Calculated properties

Compound & Space group & System & Functional & Remark & Near-Fermi-level density of states (DOS, window half-width ≈ 0.2 eV) [states/eV per atom] \\
\hline
PtZn2Sn & P63/mmc & on the lattice of PtZn2Ge & LDA & doubtful: the k-mesh, or the interpolation on it, may be too coarse & 0.227 \\
TaNbCo$_2$Si$_4$ & P$\bar{4}$m2 & with the lattice vectors of TaNbCo$_2$Al$_4$ & r2SCAN & - & 0.747 \\